Computed values

r2SCAN run on WGa4 [Im-3m] finished: energy relative to competing phases = -91 meV atom⁻¹, density of states at the Fermi level = 0.04 per eV per atom
r2SCAN+rVV10 run on pyrite-type NiP2 finished: energy relative to competing phases = 6 meV atom⁻¹, density of states at the Fermi level = 0.06 per eV per atom
r2SCAN run on Lu6(BO3)4(CO3)2(C2O4) [P21/c] finished: energy relative to competing phases = 48 meV atom⁻¹
r2SCAN+rVV10 run on InNbF6 [R-3] finished: energy relative to competing phases = -45 meV atom⁻¹
r2SCAN+rVV10 run on KNaLi12S7 [P-6] finished: energy relative to competing phases = 32 meV atom⁻¹, energy of cohesion = 3.50 eV/atom
r2SCAN+rVV10 run on Hf2Ge2Te5Se [P3m1] finished: energy relative to competing phases = 33 meV atom⁻¹, energy of cohesion = 4.34 eV/atom, density of states at the Fermi level = 0.17 per eV per atom
r2SCAN+rVV10 run on SrI2 [Pbcn] finished: energy relative to competing phases = 30 meV atom⁻¹
r2SCAN run on Ga2Si4O11 [P1] finished: energy relative to competing phases = 41 meV atom⁻¹
r2SCAN run on LuAcS3 [Pnma] finished: energy relative to competing phases = 32 meV atom⁻¹
r2SCAN run on NaHgBi [F-43m] finished: energy relative to competing phases = -13 meV atom⁻¹, density of states at the Fermi level = 0.13 per eV per atom
r2SCAN run on SrIn3Ge [I4mm] finished: energy relative to competing phases = 78 meV atom⁻¹, energy of cohesion = 2.91 eV/atom, density of states at the Fermi level = 0.29 per eV per atom
r2SCAN+rVV10 run on L-SbOF [Pnma] finished: energy relative to competing phases = -9 meV atom⁻¹
r2SCAN+rVV10 run on Cs2MgH4 [C2/m] finished: energy relative to competing phases = 33 meV atom⁻¹
r2SCAN run on Th2Bi [I4/mmm] finished: energy relative to competing phases = 17 meV atom⁻¹, density of states at the Fermi level = 0.72 per eV per atom
r2SCAN run on SmVO4 [P21/c] finished: energy relative to competing phases = 50 meV atom⁻¹
r2SCAN+rVV10 run on YP12I3 [P-1] finished: energy relative to competing phases = 25 meV atom⁻¹